amorphous Ge14Si14Se58S14 | r2SCAN+rVV10 (remark: a learned potential made the glass) | mass density (ρ) 3.483 g/cm3 | Young's modulus of elasticity 12.1 GPa | CN_avg 2.56 | bond length (mean) 2.305 Å | formation energy per atom (E_form) -0.290 eV atom⁻¹
amorphous Al₂O₃–Ta₂O₅–SiO₂ (43.9 mol% Al₂O₃, 31.6 mol% Ta₂O₅, 24.6 mol% SiO₂) | r2SCAN (remark: a learned potential made the glass) | static dielectric constant 9.65
amorphous Si73B27 oxynitride with 73% N | r2SCAN+rVV10 (remark: a learned potential made the glass) | mass density (ρ) 2.708 g/cm3 | Young's modulus of elasticity 189 GPa | mean number of nearest neighbours around a cation 3.74 | bond length (mean) 1.657 Å | formation energy per atom (E_form) -1.45 eV atom⁻¹
amorphous Ge₁₆Sb₂₈Te₂₇Se₂₉ (at.%) | r2SCAN with HSE06's shift (remark: a learned potential made the glass; this method failed a lab check: Tauc gap, between like materials) | calculated Eg (Tauc) 0.774 eV